First-principles data

According to PBEsol, antipolar orthorhombic (Pbca) HfO2 with Mg on 3.12% of the cation sites and compensating vacancies on 1.56% of the O sites (clamped to the polar phase's (001) plane at +1% biaxial strain, in its own lowest orientation, one quasi-random Hf31MgO63 cell) (remark: not checked against measurements) has a minimum pseudocubic lattice parameter of 4.960 Å, an intermediate pseudocubic lattice parameter of 5.066 Å and a length of the longest pseudocubic cell edge of 5.273 Å.
At the rev-vdW-DF2//r2SCAN+rVV10 level, the removal of one surface atom as NH3(g) on AlN(10-10), with one OH on each top Al and one H on each top N, after adsorbing 2.2 HF per nm² (periodic surface cell, 0.93 nm² in area) (remark: not checked against measurements; a rebuilt layer, which a real surface needn't reach; an upper bound; the starting surface has a lower form) shows an energy required for removal at the least strongly held site found, any ligands being taken from the surface of 0.24 eV.